Calculated properties

Crystal  Symmetry  Case  Theory  Remark  Result
Zr4CrN5  R-3m  +3.6% uniaxial strain along [0001], other dimensions held  DFT-PBEsol  doubtful  electronic density of states near the Fermi level (within about 0.2 eV) 0.308 states/eV per atom; maximum spin magnetic moment on a single atom 2.207 Bohr magnetons; energy relative to the unstrained structure 17.66 meV per atom
TaMnNi2  P4/mmm  -  DFT (LDA)  -  magnetic moment 0.42 Bohr magnetons per atom
NbPtIn  P-62m  -  optPBE-vdW  doubtful: it includes the strain energy of another functional's geometry  ΔE_f -0.25 eV atom⁻¹
Pd2Cu3In2  C2/m  on the lattice of Pd2Au3In2  DFT-PBEsol  -  Debye temperature from elastic constants 162.9 K